compound  space group  functional  remark  formation energy referenced to the P4mm phases of HfZrMoNi and HfZrVNi [meV per atom]
Hf2Zr2VMoNi2  I4mm  LDA  doubtful: it includes the strain energy of another functional's geometry  3.192